PBEsol+DMFT gives a film, in (100) orientation, of Co3Ga (roughly 7 Å in thickness, outermost Ga sites occupied by In) a largest lasting moment of a d shell in the paramagnet of 1.232 μB, a largest instantaneous moment of a d shell of 1.733 μB and a mass enhancement of the quasiparticles of 2.697.
TM predicts that CuAgSnS2Se (space group P2_1, No. 4) (remark: doubtful: it includes the strain energy of another functional's geometry) has a formation energy of -0.2 eV/atom.
DFT (PBEsol) gives the (110) surface of WCrB2 (space group I41md) (4.3 Å film) a work function of 4.9 eV.
DFT (PBEsol) gives TiTaSe4 (space group C2/m, No. 12) a formation energy of -0.7 eV/atom.
r2SCAN meta-GGA gives Ga7AlP8 (space group Pm) a lattice constant a of 6.339 Å, a lattice constant b of 7.695 Å and a lattice constant c of 6.658 Å.
DFT (PBEsol) predicts that Ca8Zn6CdIn (space group Cmmm, No. 65) has a volume of 25 Å³/atom.
DFT (PBEsol) predicts that RuIr4Co3 (space group P4/mmm, No. 123) has a volume of 13 Å³/atom.
r2SCAN meta-GGA gives Y3Pd2In3 (space group P31m, No. 157) a density of states within about 0.4 eV of the Fermi level of 0.551 states/eV per atom.
r2SCAN+D3(BJ) predicts that a silver-on-tungsten substitution in SrWO4 (space group C2/c, No. 15) (1/4 substitution) (remark: doubtful: it includes the strain energy of another functional's geometry) has a substitution energy of 14.6 eV.
r2SCAN+D3(BJ) gives a (0001)-oriented surface of Lu2O3 (space group R-3c, No. 167) (9.8 Å slab) a surface energy of 2.0 J/m2.
r2SCAN+D3(BJ) gives a sheet of TeSe2 (space group C2/m) (4 layers) an electron effective mass of 0.23 m_e.
DFT (PBEsol) predicts that the (001) surface of GdRu2B2 (space group Fddd) (9.7 Å film) has a surface energy of 2.3 J/m2.
DFT (PBEsol) gives MgCdZnSe3 (space group Imm2, No. 44) a volume of 25 Å³/atom.
r2SCANh predicts that CsNiC2N2Br (space group I4/mmm, No. 139) has a volume of 21 Å³/atom.
DFT (PBEsol) gives Rh2Pt (space group Pnma) a volume of 14 Å³/atom.
r2SCAN meta-GGA gives TiCoAl (space group I4mm, No. 107) a density of states within about 0.2 eV of the Fermi level of 0.923 states/eV per atom and a mean Fermi velocity of 2.250 10⁵ m/s.
HSE06 hybrid DFT gives a (110)-oriented surface of Hf2NbCN2 (space group I4mm, No. 107) (9.0 Å slab) a theoretical band gap of 0.0 eV.
r2SCAN meta-GGA predicts that a germanium-on-gallium substitution in Au3Ag3Ga (space group P6_3/m, No. 176) (1/4 substitution) has a lattice constant a of 7.646 Å, a lattice constant c of 4.769 Å, a mean distance from the doped site to its 12 nearest neighbours of 2.892 Å and a change in volume per atom of 0.435 %.
r2SCAN+D3(BJ) gives Al4Se3SCl4 (space group P3m1, No. 156) a bulk modulus of 26 GPa.
r2SCAN meta-GGA predicts that the (11-20) surface of AlNbCN (space group P3m1) (9.7 Å film) has a work function of 3.6 eV.
BLYP predicts that the (11-20) surface of RuIr3 (space group R-3m) (12.1 Å film) (remark: doubtful: it includes the strain energy of another functional's geometry) has a surface energy of 2.4 J/m2.
PET-OMat-S (machine-learned potential) gives TaVRuAl (space group F-43m, No. 216) a bulk modulus of 192 GPa.
r2SCAN meta-GGA gives Hf5ZrGa2O2 (space group Amm2, No. 38) a volume of 16 Å³/atom.
DFT (PBEsol) gives Re substituting for Co in L12 TaCo3 (space group Pm-3m) (1 in 24) a substitution energy of 0.8 eV.
r2SCAN meta-GGA gives a gallium-on-mercury substitution in HgSbTeI (space group Cm, No. 8) (1/6 substitution) a substitution energy of 0.6 eV.
PBEsol+DMFT gives a (001)-oriented surface of VW2Si6 (space group C222, No. 21) (6.4 Å slab) a largest lasting moment of a d shell in the paramagnet of 0.323 μB, a largest instantaneous moment of a d shell of 1.863 μB and a mass enhancement of the quasiparticles of 1.111.
HSE06 hybrid DFT predicts that a (100)-oriented surface of CaMgGe (space group P4/nmm, No. 129) (13.1 Å slab) has a surface energy of 0.9 J/m2.
DFT (PBEsol) gives a neutral Fe-on-Cu antisite in Ti2FeRh2CuAl2 (space group P-4m2) (32-atom cell) a density of states within about 0.4 eV of the Fermi level of 0.479 states/eV per atom.
r2SCAN meta-GGA gives Al substituting for Zn (next to 3 Au and 9 Zn) in AuZn5 (space group P-62m) (20% Al) a density of states within about 0.4 eV of the Fermi level of 0.161 states/eV per atom.
HSE06 hybrid DFT predicts that AgCu2BiF8 (space group I422, No. 97) (remark: doubtful) has a theoretical widest gap near the Fermi level of 3.661 eV.
HSE06 hybrid DFT gives a (11-20)-oriented surface of NbCrGaC (space group P6_3mc, No. 186) (4.5 Å slab) a theoretical band gap of 0.0 eV.
DFT-LDA predicts that TlCdInBr6 (space group P312, No. 149) has a hole mass (harmonic mean over directions) of 0.822 m_e.